Computed values

Compound  System  Theory  Remark  Result
methylated amorphous SiO2 (a model of SiOCH), with 2.8 Si-CH3 and 1.4 OH per nm²  reaction O-H* + Ru(tmm)(CO)3 → O-Ru(CO)3(tmm·H)* (Ru(tmm)(CO)3 = tricarbonyl(trimethylenemethane)ruthenium) at a full inhibitor layer of methanesulfonic acid (bound by MeSO3H + OH* → CH3SO3* + H2O; 0.7 per nm²), 1.45 nm² cell, gas at 10 Pa  transition-state theory on r²SCAN+rVV10  not checked against measurements; one patch of a glass that a learned potential made; the slab may have a lower form; with estimated vibrations  log10 of the first-order pre-exponential factor for reaction of the adsorbed species in s⁻¹ at 250 °C 13.1; log10 of the surface reaction rate constant relative to the adsorbed state, k in s⁻¹, T = 250 °C -10.3
amorphous Al2O3 with 7.2 OH per nm², carrying the product of O-H* + MoOCl4 → O-MoOCl3* + HCl  reaction MoOCl3* + H2 → MoHCl3(OH)*, 1.11 nm² cell, gas at 10 Pa  transition-state theory on r²SCAN+rVV10  not checked against measurements; one patch of a glass that a learned potential made; the slab has a lower form; with estimated vibrations  log10 of the first-order pre-exponential factor for reaction of the adsorbed species in s⁻¹ at 250 °C 11.1; log10 of the surface reaction rate constant relative to the adsorbed state, k in s⁻¹, T = 250 °C -6.5
clean W(110)  reaction [C2H5O]* + HfCl4 → Cl* + [C2H5O]HfCl3 at a full inhibitor layer of ethanol (bound by EtOH → C2H5O* + ½ H2; 6.7 per nm²), less one molecule per cell,, 1.48 nm² supercell, gas pressure 10 Pa  transition-state theory on r²SCAN+rVV10  not checked against measurements; from a constrained structure, not a true saddle; the reference layer relaxed to a lower form; the top may be a constrained point on the way into the layer; with estimated vibrations  log10 of the first-order pre-exponential factor for reaction of the adsorbed species in s⁻¹ at 250 °C 11.8; log10 of the surface reaction rate constant relative to the adsorbed state, k in s⁻¹, T = 250 °C 2.3
a-HfO2 (6.7 OH/nm²)  reaction O-H* + HfCp(OMe)3 → O-Hf(C5H5)(OMe)2* + MeOH (HfCp(OMe)3 = (cyclopentadienyl)trimethoxohafnium) at a full inhibitor layer of bis(dimethylamino)dimethylsilane (bound by SiMe2(NMe2)2 + H* → SiC4H12N* + C2H7N; 1.7 per nm²), 1.19 nm² supercell, gas pressure 10 Pa  transition-state theory on r²SCAN+rVV10  not checked against measurements; from a constrained structure, not a true saddle; includes a rearrangement of the surface; one patch of a glass that a learned potential made; the top may be a constrained point on the way into the layer; with estimated vibrations  log10 of the first-order pre-exponential factor for reaction of the adsorbed species in s⁻¹ at 250 °C 6.7; log10 of the surface reaction rate constant relative to the adsorbed state, k in s⁻¹, T = 250 °C -0.5
clean TiN(100)  reaction Mo(NtBu)2(NMe2)2 → Mo(NtBu)2(NMe2)* + NMe2* (Mo(NtBu)2(NMe2)2 = bis(tert-butylimido)bis(dimethylamido)molybdenum) at a full inhibitor layer of acetic acid (bound by AcOH → C2H3O2* + ½ H2; 5.6 per nm²), 1.78 nm² supercell, gas pressure 10 Pa  transition-state theory on r²SCAN+rVV10  not checked against measurements; a higher saddle may lie on the way; a surface atom is drawn up, over an unknown barrier; from a constrained structure, not a true saddle; its electronic state is in doubt; the inhibitors move aside, over an unknown barrier; with estimated vibrations  log10 of the first-order pre-exponential factor for reaction of the adsorbed species in s⁻¹ at 250 °C 8.6; log10 of the surface reaction rate constant relative to the adsorbed state, k in s⁻¹, T = 250 °C -24.9
clean Ru(0001)  reaction [C5HF6O2]* + Hf(NMe2)4 → NMe2* + [C5HF6O2]Hf(NMe2)3* (Hf(NMe2)4 = tetrakis(dimethylamido)hafnium) at a full inhibitor layer of hexafluoroacetylacetone (enol) (bound by Hhfac → C5HO2F6* + ½ H2; 2.5 per nm²), 1.57 nm² supercell, gas pressure 10 Pa  transition-state theory on r²SCAN+rVV10  not checked against measurements; from a constrained structure, not a true saddle; with estimated vibrations  log10 of the first-order pre-exponential factor for reaction of the adsorbed species in s⁻¹ at 250 °C 8.6; log10 of the surface reaction rate constant relative to the adsorbed state, k in s⁻¹, T = 250 °C -19.0
clean Cu(111)  reaction Hf(NMe2)4 → Hf(NMe2)3* + NMe2* (Hf(NMe2)4 = tetrakis(dimethylamido)hafnium) at a full inhibitor layer of acetylacetone (enol) (bound by Hacac → C5H7O2* + ½ H2; 2.7 per nm²), less one molecule per cell,, 1.48 nm² supercell, gas pressure 10 Pa  transition-state theory on r²SCAN+rVV10  not checked against measurements; the inhibitors move aside, over an unknown barrier; with estimated vibrations  log10 of the first-order pre-exponential factor for reaction of the adsorbed species in s⁻¹ at 250 °C 13.1; log10 of the surface reaction rate constant relative to the adsorbed state, k in s⁻¹, T = 250 °C 2.7
bare Mo(110)  reaction [C6H17N2Si]* + Ru(tmm)(CO)3 → [C6H17N2Si]Ru(tmm)(CO)2* + CO (Ru(tmm)(CO)3 = tricarbonyl(trimethylenemethane)ruthenium) at a full inhibitor layer of bis(dimethylamino)dimethylsilane (bound by SiMe2(NMe2)2 → SiC6H17N2* + ½ H2; 2.0 per nm²), 1.54 nm² cell, gas at 10 Pa  transition-state theory on r²SCAN+rVV10  not checked against measurements; an upper limit; from a constrained structure, not a true saddle; the true top may be higher; with estimated vibrations  log10 of the first-order pre-exponential factor for reaction of the adsorbed species in s⁻¹ at 250 °C 10.6; log10 of the surface reaction rate constant relative to the adsorbed state, k in s⁻¹, T = 250 °C -5.9
amorphous Si3N4 with 4.3 NH2 and 4.3 NH per nm²  reaction [C2H3O2]* + WF6 → F* + [C2H3O2]WF5 at a full inhibitor layer of acetic acid (bound by AcOH + NH2* → C2H3O2* + NH3; 4.3 per nm²), 1.16 nm² cell, gas at 10 Pa  transition-state theory on r²SCAN+rVV10  not checked against measurements; a higher saddle may lie on the way; from a constrained structure, not a true saddle; its edge-sharing tetrahedra may be unusually reactive; one patch of a glass that a learned potential made; the slab has a lower form; with estimated vibrations  log10 of the first-order pre-exponential factor for reaction of the adsorbed species in s⁻¹ at 400 °C 11.4; log10 of the surface reaction rate constant relative to the adsorbed state, k in s⁻¹, T = 400 °C 1.5